formula & system & functional & remark & log10 of the net rate per site in s⁻¹ at 150 °C, ignoring competing reactions & log10 of the net rate per site in s⁻¹ at 250 °C, ignoring competing reactions & log10 of the net rate per site in s⁻¹ at 350 °C, ignoring competing reactions \\
\hline
clean Ru(0001) & reaction CCTBA → C12H9Co2O6* + H* (by C-H scission; CCTBA = dicobalt hexacarbonyl tert-butylacetylene) at a full inhibitor layer of aniline (bound by aniline → C6H6N* + ½ H2; 1.9 per nm²), 1.57 nm² surface unit cell, gas-phase pressure of 10 Pa & transition-state theory on optB88-vdW//r2SCAN+rVV10 & not checked against measurements; from a constrained structure, not a true saddle; other bonds change too; the inhibitors move aside, over an unknown barrier; the top may be a constrained point on the way into the layer; with estimated vibrations & 4.1 & 3.4 & 2.1 \\